## the gas-phase dissociation Ge(SH) → Ge + SH
ωB97M-V//ωB97X-D3(BJ) results
remark: not checked against measurements; an atom's spin-orbit lowering may be too small
D_0: 3.31 eV

## ZnTe (space group F-43m, No. 216), 3-layer microtwin on (111), both boundaries taken together, periodic images 53 Å apart
HSE06 on r²SCAN geometries results
remark: not checked against measurements
calculated band gap of the perfect crystal: 2.238 eV